Within hybrid DFT (HSE06), Ag on Ca's site in CaAgBi (P63mc) is found to have an acceptor ionization energy (1-/0) of 0.00 eV and an Ec − ε(1-/0) of 0.13 eV.
The Cd self-interstitial in Cd3(AsO4)2 (P2_1/c) was studied in hybrid DFT (HSE06) (remark: further charges may be stable), where its ε(1+/2+) − Ev equals 3.35 eV, its Ec − ε(1+/2+) equals 0.15 eV, its ε(0/1+) − Ev equals 3.47 eV and its donor ionization energy (0/1+) equals 0.04 eV.
A dilute P solute in BaRu2Ge2 (Fddd) was studied in DFT (r2SCAN) (remark: it replaces Ge), where its enthalpy of solution at saturation equals -0.10 eV and its change in volume on solute incorporation equals -6.2 Å³ per solute atom.
the (100) mullite-type Bi2Ga4O9 surface (Bi-terminated, with GaO beneath) was studied in DFT (r2SCAN), where its energy of occupied surface states above the valence band maximum equals 0.59 eV and its azimuthally averaged tensile surface stress equals -0.3 N/m.
A random alloy of Ni2.667Zn0.333V2O8 (Cmce) was studied in hybrid DFT (HSE06), where its calculated VBM–CBM gap equals 3.93 eV.
Re2Se3S (P-1) was studied in r2SCAN+rVV10, where its monolayer electron affinity equals 4.16 eV, its monolayer thickness t (top to bottom atomic plane) equals 3.45 Å, its layer strain upon isolation from the bulk equals 0.0 %, its bulk layer spacing d equals 6.35 Å and its closest interlayer contact distance equals 3.60 Å.
Within r2SCAN+rVV10 with HSE06 band edges, interstitial S in Pd3P2S8 (P-3m1) (in the growth that favours it most) is found to have a defect formation energy at the valence band maximum (q = +2) of 0.32 eV, a defect formation energy at the valence band maximum (q = +1) of 0.78 eV, a defect formation energy at the valence band maximum (q = 0) of 1.48 eV and a defect formation energy at the valence band maximum (q = -1) of 3.54 eV.
Within r2SCAN+rVV10, the (021) LaI3 surface (Cmcm) (I-terminated, with La beneath) is found to have an azimuthally averaged tensile surface stress of 0.3 N/m.
Se on Zn's site in CdZnSe2 (P3m1) was studied in r2SCAN+rVV10 with HSE06 band edges (remark: further charges may be stable), where its unpaired electron number in the q = +1 state equals 1, its unpaired electron number in the q = 0 state equals 0.00 and its unpaired electron number in the q = -2 state equals 0.00.
Si on As's site in AgZnAsO4 (I-4) (in equilibrium with the phases into which the crystal would decompose) was studied in r2SCAN with HSE06 band edges (remark: further charges may be stable), where its formation energy with the Fermi level at midgap equals 1.61 eV.
Within DFT (r2SCAN), the (111) surface of RbY3F10 (Fm-3m) (ending in 3 F over 3 F and RbY3, from the bulk band edges) is found to have an ionisation energy of 8.81 eV.
Within DFT (r2SCAN), the (011) surface of Ta3B4 (Immm) (ending in B over B and B) is found to have a workfunction of 5.52 eV.
Within r2SCAN+rVV10 with HSE06 band edges, a N-for-Te substitution in BaCuScTe2Se (Cmcm) is found to have an acceptor ionization energy (1-/0) of 0.01 eV and an Ec − ε(1-/0) of 1.00 eV.
the (211) CaFe3Ti4O12 surface (Im-3) (O-terminated, with O and O beneath, from the bulk band edges) was studied in hybrid DFT (HSE06), where its CBM depth below vacuum equals 4.29 eV.
Interstitial Na in NaBaP3O9 (P212121) was studied in DD-RSH-CAM (remark: further charges may be stable), where its ε(0/1+) − Ev equals 8.46 eV and its donor ionization energy (0/1+) equals 1.97 eV.
A random alloy of Ni0.75Mg0.25Ta2O6 (P4_2/mnm) was studied in hybrid DFT (HSE06), where its calculated VBM–CBM gap equals 4.42 eV.
Within hybrid DFT (HSE06), In on Sn's site next to interstitial H in rutile SnO2 (P42/mnm) (remark: shallow levels aren't counted) is found to have a highest stable charge state q_max of 1 e and a minimum stable charge of 0 e.
Within DFT (r2SCAN), the (01-15) Sr3Nb2O8 surface (R-3m) (O-terminated, with 2 O beneath) is found to have an energy of occupied surface states above the valence band maximum of 0.23 eV, a depth of empty surface states below the conduction band minimum of 0.23 eV and an azimuthally averaged tensile surface stress of 1.4 N/m.
B on Al's site next to Zr on Al's site in wurtzite AlN (P63mc) was studied in hybrid DFT (HSE06) (remark: some electrons of B_Al–Zr_Al(-2) may be the host's own), where its binding energy Eb for (B_{Al}–Zr_{Al})²⁻ from B_{Al}⁰ + Zr_{Al}¹⁻ + e⁻ (isolated defects minus complex) equals 0.74 eV.
Within r2SCAN with HSE06 band edges, B on Si's site in Ba3CaSi2 (Ibam) (in the growth that favours it most) (remark: further charges may be stable) is found to have a defect formation energy at the valence band maximum (q = +3) of 2.36 eV, a defect formation energy at the valence band maximum (q = +2) of 2.19 eV, a defect formation energy at the valence band maximum (q = +1) of 2.36 eV, a defect formation energy at the valence band maximum (q = 0) of 2.20 eV and a defect formation energy at the valence band maximum (q = -1) of 2.59 eV.
A Zr-for-Y substitution in zircon-type YAsO4 (at the chemical potential limit most favorable to the defect) was studied in r2SCAN with HSE06 band edges, where its defect formation energy at the valence band maximum (q = +1) equals -2.97 eV and its defect formation energy at the valence band maximum (q = -1) equals 6.34 eV.
Within r2SCAN+rVV10, the (110) C12H12CdN12 surface (P-1) (H-terminated, with H and N beneath) is found to have an energy of occupied surface states above the valence band maximum of 0.38 eV and an azimuthally averaged tensile surface stress of 0.2 N/m.
La on Zr's site next to Y on Zr's site in HfZrO4 (Pc) (an ordered alloy) was studied in PBE0 (remark: the host may rearrange around La_Zr–Y_Zr(+2); the host may rearrange around La_Zr(+2)), where its binding energy Eb for (La_{Zr}–Y_{Zr})²⁺ from La_{Zr}²⁺ + Y_{Zr}⁰ (isolated defects minus complex) equals 0.82 eV.
Within r2SCAN with HSE06 band edges, Tb on Cu's site in Cu3NbSe2S2 (Cmm2) (site 4c at 0.25 0.25 0.48, in the growth that favours it most) (remark: further charges may be stable) is found to have a defect formation energy at the valence band maximum (q = +2) of 1.23 eV, a defect formation energy at the valence band maximum (q = +1) of 2.13 eV and a defect formation energy at the valence band maximum (q = 0) of 3.79 eV.
Within hybrid DFT (HSE06), the (110) CaAlSiO4F surface (C2/c) (Ca-terminated, with O beneath, from the bulk band edges) is found to have an ionisation energy of 5.35 eV.
the (110) PdNF surface (P-1) (PdNF-terminated, with PdNF beneath) was studied in r2SCAN+rVV10, where its outward relaxation of surface F atoms relative to the slab center equals 0.03 Å, its outward relaxation of surface Pd atoms relative to the slab center equals 0.04 Å and its outward relaxation of surface N atoms relative to the slab center equals 0.13 Å.
Within DFT (r2SCAN), the (10-11) ZnPdF6 surface (R-3) (terminated by half a plane of Zn, with F beneath, from the bulk band edges) is found to have a CBM depth below vacuum of 7.72 eV.
The (100) surface of C12H12Dy2N2O16 (P-1) (ending in H (out of CH) over H (out of HN), H, half a plane of O, N (out of HN), C, C, CHO (out of CH2O) and 2 O, from the bulk band edges) was studied in r2SCAN+rVV10 (remark: 4f levels left out), where its ionisation energy equals 5.91 eV.
the (011) wolframite NiWO4 surface (O-terminated, with Ni beneath) was studied in r2SCAN+U, where its γ_surf equals 1.00 J/m2.
A missing O atom in ZnRh2O4 (Fd-3m) was studied in r2SCAN with HSE06 band edges, where its acceptor ionization energy (1-/0) equals 2.32 eV, its Ec − ε(1-/0) equals 0.59 eV, its ε(2-/1-) − Ev equals 2.65 eV and its Ec − ε(2-/1-) equals 0.26 eV.
the (021) beta-TeO2 surface (O-terminated, with Te beneath, from the bulk band edges) was studied in hybrid DFT (HSE06), where its CBM depth below vacuum equals 2.46 eV.
A Rh-for-C substitution in 4H-SiC (site 2a: 0 0 0.19) was studied in DD-RSH-CAM, where its ε(0/1+) − Ev equals 2.61 eV, its donor ionization energy (0/1+) equals 0.75 eV, its acceptor ionization energy (1-/0) equals 2.79 eV and its Ec − ε(1-/0) equals 0.56 eV.